Calculated properties

| Crystal | System | Theory | Remark | Result |
|---|---|---|---|---|
| clean Si(111)-2×2 with adatoms | band of the bend of SiH bonded to four Si (2 modes per cell) at the reacting site after the step PH3(g) → PH2* + H* (at an adatom and the nearest rest atom (bare Si and bare Si)), 1.5 nm² cell | DFT-PBEsol | not checked against measurements; the product may have lower forms | infrared intensity (per cell, field normal to the surface) 0.0 km/mol |
| β-Si3N4(0001) with surface densities of 6.0 nm⁻² for NH2 and 6.0 nm⁻² for NH | band of the twist of NH2 bonded to Hf and Si (mixed with the rock of NH2 bonded to Hf and Si; 2 modes per cell) at the reacting site after the step N-H* + Hf(OMe)4 → N-Hf(OMe)3* + MeOH, 1.5 nm² surface cell | DFT-PBEsol | not checked against measurements; the product may have lower forms; rough, from few k-points | infrared intensity (per cell, summed over both in-plane directions) 200 km/mol |
| amorphous SiO2 with 4.1 OH per nm² | band of the skeletal bend at CH bonded to two C (mixed with the C-C stretch of CH bonded to two C; skeletal bend at C bonded to two C and Si; the highest in wavenumber of 3 such; one mode per cell) at the reacting site after the step O-H* + SiPh(OMe)3 → O-SiPh(OMe)2* + MeOH, 1.5 nm² cell | rev-vdW-DF2 | not checked against measurements; one small patch, and a learned potential made the glass; the product may have lower forms | infrared intensity (per cell, field normal to the surface) 14 km/mol |
| otherwise H-passivated (110) surface of Ge | band of the bend of H bonded to Ge and Si (the lower in wavenumber of 2 such; one mode per cell) at the reacting site after the step SiH3* → SiH* + H2(g) (at two bonded surface atoms (Ge-SiH3 and Ge-H)), 1.4 nm² surface cell | DFT-PBEsol | not checked against measurements; the product may have lower forms | infrared intensity (per cell, field normal to the surface) 0.2 km/mol |
| hydroxylated α-Al2O3(0001), with 15.3 bridging OH per nm² | band of the Si-O stretch of O bonded to two Al and Si (mixed with the skeletal bend at Si bonded to three C and O; one mode per cell) at the reacting site after the step O-H* + SiMe3(NMe2) → O-SiMe3* + HNMe2, 1.4 nm² cell | rev-vdW-DF2 | not checked against measurements; the product may have lower forms | infrared intensity (per cell, field normal to the surface) 160 km/mol |